Calculated properties

Crystal	System	Method	Remark	Isotropic ⁶⁷Zn hyperfine coupling [MHz]	Principal ⁶⁷Zn hyperfine value (smallest in size) [MHz]	Principal ⁶⁷Zn hyperfine value (middle in size) [MHz]	Principal ⁶⁷Zn hyperfine value (largest in size) [MHz]
a-In–Ga–Zn–O with cation ratio In:Ga:Zn = 2:1:2	Zn atom (neighbours O at 1.97, 1.98, 1.99 and 2.09 Å; nearest metal Zn at 2.89 Å; 4.09 Å from the defect) at interstitial H (charge 0; as H on metal; nearest metals Zn at 1.7 Å, Ga at 3.0 Å, Zn at 3.4 Å, In at 3.4 Å and In at 3.5 Å)	HSE06 on r2SCAN geometries	a learned potential made the glass; the structure isn't a minimum in HSE06; the isotropic part lacks core polarization; this form is never the stable one in HSE06	-2.1	-1.4	-2.3	-2.7
a-In–Ga–Zn–O with cation ratio In:Ga:Zn = 1:3:2	Zn atom (neighbours O at 1.94, 1.97, 1.98 and 2.07 Å; nearest metal Ga at 2.94 Å; 4.92 Å from the defect) at an O vacancy (charge +1; the missing O was bonded to 1 In and 2 Ga; nearest metals Ga at 1.8 Å, Ga at 1.8 Å, In at 2.5 Å, Ga at 3.0 Å and Zn at 3.2 Å)	LAK on r2SCAN geometries	not checked against measurements; a learned potential made the glass; the isotropic part lacks core polarization; this form is never the stable one in HSE06	12.0	11.0	11.4	13.6
In-Zn-O in the amorphous phase (In:Zn at. ratio 1:5)	Zn atom (neighbours O at 1.95, 1.96 and 2.00 Å; nearest metal Zn at 2.69 Å; 1.85 Å from the defect) at an O vacancy (charge +1; the missing O was bonded to 4 Zn; nearest metals Zn at 1.8 Å, Zn at 1.9 Å, Zn at 2.0 Å, Zn at 2.5 Å and Zn at 3.2 Å)	LAK on r2SCAN geometries	not checked against measurements; a learned potential made the glass; the isotropic part lacks core polarization; this form is never the stable one in HSE06	109	100	102	125
Ga-Zn-O in the amorphous phase (Ga:Zn at. ratio 1:1)	Zn atom (neighbours O at 1.96, 2.00, 2.01 and 2.01 Å; nearest metal Ga at 2.69 Å; 2.57 Å from the defect) at an O vacancy (charge +1; the missing O was bonded to 2 Ga and 1 Zn; nearest metals Ga at 1.7 Å, Ga at 1.9 Å, Zn at 2.6 Å, Zn at 2.8 Å and Ga at 3.3 Å)	LAK on r2SCAN geometries	not checked against measurements; a learned potential made the glass; it may ionize in a larger cell; the isotropic part lacks core polarization; this form is never the stable one in HSE06	31.2	27.3	29.4	37.0
amorphous InGaZnO4 of low density (5.53 g/cm³)	Zn atom (neighbours O at 1.87, 1.95 and 2.00 Å; nearest metal In at 3.02 Å; 2.02 Å from the defect) at an O vacancy (charge +1; the missing O was bonded to 2 In, 1 Ga and 1 Zn; nearest metals Ga at 1.7 Å, Zn at 2.0 Å, In at 2.5 Å, In at 2.9 Å and Ga at 3.2 Å)	HSE06 on r2SCAN geometries	not checked against measurements; a learned potential made the glass; the isotropic part lacks core polarization; this form is never the stable one in HSE06	84.6	77.6	80.5	95.7
In-Zn-O in the amorphous phase (In:Zn at. ratio 1:3)	Zn atom (neighbours O at 1.95, 1.98 and 2.01 Å; H at 1.78 and 1.86 Å; nearest metal Zn at 2.94 Å; 1.78 Å from the defect) at an O vacancy holding two H (charge +1; as two H on metals; the missing O was bonded to 1 In and 3 Zn; nearest metals Zn at 1.9 Å, Zn at 2.1 Å, Zn at 2.2 Å, In at 2.4 Å and Zn at 3.0 Å)	r²SCAN	a learned potential made the glass; the structure isn't a minimum in HSE06; the isotropic part lacks core polarization; this form is never the stable one in HSE06	-31.0	-19.4	-30.6	-43.1
a-In–Ga–Zn–O with cation ratio In:Ga:Zn = 1:1:4	Zn atom (neighbours O at 1.90, 1.96 and 1.96 Å; H at 1.71 Å; nearest metal Zn at 2.69 Å; 1.71 Å from the defect) at interstitial H (charge 0; as H on metal; nearest metals Zn at 1.7 Å, In at 2.0 Å, Zn at 2.7 Å, In at 2.8 Å and Zn at 3.2 Å)	r²SCAN	a learned potential made the glass; the structure isn't a minimum in HSE06; the isotropic part lacks core polarization; this form is never the stable one in HSE06	-45.9	-38.7	-40.3	-58.9
Ga-Zn-O in the amorphous phase (Ga:Zn at. ratio 1:2)	Zn atom (neighbours O at 2.00, 2.00, 2.02 and 2.36 Å; nearest metal Zn at 2.73 Å; 2.25 Å from the defect) with the most spin in its sphere at an O vacancy (charge +1; the missing O was bonded to 4 Zn; nearest metals Zn at 1.8 Å, Zn at 2.2 Å, Zn at 2.2 Å, Zn at 2.5 Å and Zn at 3.3 Å)	LAK on r2SCAN geometries	not checked against measurements; a learned potential made the glass; it may ionize in a larger cell; the isotropic part lacks core polarization; this form is never the stable one in HSE06	200	193	197	210
a-In–Ga–Zn–O with cation ratio In:Ga:Zn = 1:3:6	Zn atom (neighbours O at 1.88, 1.92, 2.00 and 2.00 Å; nearest metal Ga at 2.81 Å; 4.59 Å from the defect) at an O vacancy (charge +1; the missing O was bonded to 2 Ga and 1 Zn; nearest metals Ga at 1.6 Å, Ga at 1.8 Å, Zn at 2.5 Å, Ga at 3.4 Å and Zn at 3.5 Å)	LAK on r2SCAN geometries	not checked against measurements; a learned potential made the glass; the isotropic part lacks core polarization; this form is never the stable one in HSE06	5.9	5.0	5.2	7.6
a-In–Ga–Zn–O with cation ratio In:Ga:Zn = 5:1:6	Zn atom (neighbours O at 1.93, 1.98, 2.01, 2.22 and 2.37 Å; nearest metal Zn at 3.03 Å; 3.54 Å from the defect) at interstitial H (charge 0; as H on metal; nearest metals Zn at 1.6 Å, Zn at 1.8 Å, Zn at 2.4 Å, Zn at 3.2 Å and Zn at 3.3 Å)	HSE06 on r2SCAN geometries	a learned potential made the glass; the structure isn't a minimum in HSE06; the isotropic part lacks core polarization; this form is never the stable one in HSE06	-10.4	-8.8	-10.7	-11.8
Ga-Zn-O in the amorphous phase (Ga:Zn at. ratio 2:1)	Zn atom (neighbours O at 1.90, 1.97, 1.98 and 2.01 Å; nearest metal Ga at 3.07 Å; 4.41 Å from the defect) at an O vacancy (charge +1; the missing O was bonded to 2 Ga and 1 Zn; nearest metals Ga at 1.6 Å, Zn at 2.0 Å, Ga at 2.5 Å, Zn at 2.9 Å and Ga at 3.1 Å)	r²SCAN	not checked against measurements; a learned potential made the glass; the isotropic part lacks core polarization; this form is never the stable one in HSE06	14.1	13.5	13.8	15.0
a-In–Ga–Zn–O with cation ratio In:Ga:Zn = 2:1:3	Zn atom (neighbours O at 1.99, 2.00, 2.07, 2.12 and 2.16 Å; nearest metal Zn at 3.03 Å; 4.48 Å from the defect) at interstitial H (charge 0; as H on metal; nearest metals Zn at 1.7 Å, Zn at 1.7 Å, Zn at 2.6 Å, Zn at 2.8 Å and Zn at 3.1 Å)	r²SCAN	a learned potential made the glass; the isotropic part lacks core polarization; this form is never the stable one in HSE06	-15.8	-11.8	-14.6	-21.0
Ga-Zn-O in the amorphous phase (Ga:Zn at. ratio 1:5)	Zn atom (neighbours O at 1.99, 2.01, 2.02 and 2.02 Å; H at 1.83 Å; nearest metal Ga at 2.94 Å; 1.83 Å from the defect) at interstitial H (charge 0; as H on metal; nearest metals Zn at 1.7 Å, Zn at 1.8 Å, Zn at 3.0 Å, Zn at 3.1 Å and Zn at 3.3 Å)	LAK on r2SCAN geometries	a learned potential made the glass; the isotropic part lacks core polarization; this form is never the stable one in HSE06	-36.7	-24.9	-35.2	-50.0
a-In–Ga–Zn–O with cation ratio In:Ga:Zn = 4:2:3	Zn atom (neighbours O at 1.88, 1.99, 2.02 and 2.13 Å; nearest metal Zn at 2.79 Å; 4.58 Å from the defect) at an O vacancy (charge +1; the missing O was bonded to 2 In and 1 Zn; nearest metals In at 2.0 Å, Zn at 2.1 Å, In at 2.2 Å, Ga at 3.5 Å and In at 3.5 Å)	HSE06 on r2SCAN geometries	not checked against measurements; a learned potential made the glass; it may ionize in a larger cell; the isotropic part lacks core polarization; this form is never the stable one in HSE06	24.8	23.8	23.9	26.7
In-Zn-O in the amorphous phase (In:Zn at. ratio 1:1)	Zn atom (neighbours O at 1.86, 1.93 and 2.12 Å; nearest metal In at 2.89 Å; 1.92 Å from the defect) at an O vacancy (charge +1; the missing O was bonded to 2 In and 2 Zn; nearest metals Zn at 1.9 Å, In at 2.0 Å, In at 2.1 Å, Zn at 2.3 Å and Zn at 3.1 Å)	LAK on r2SCAN geometries	not checked against measurements; a learned potential made the glass; it may ionize in a larger cell; the isotropic part lacks core polarization; this form is never the stable one in HSE06	109	99.0	104	124
a-In–Ga–Zn–O with cation ratio In:Ga:Zn = 2:3:1	Zn atom (neighbours O at 1.88, 1.91, 2.09 and 2.18 Å; nearest metal Ga at 2.90 Å; 5.64 Å from the defect) at an O vacancy holding one H (charge 0; as H on metal; the missing O was bonded to 1 In and 2 Ga; nearest metals In at 2.0 Å, Zn at 2.2 Å, In at 3.1 Å, Ga at 3.2 Å and Ga at 3.2 Å)	HSE06 on r2SCAN geometries	not checked against measurements; a learned potential made the glass; the isotropic part lacks core polarization; this form is never the stable one in HSE06	32.0	22.3	30.0	43.8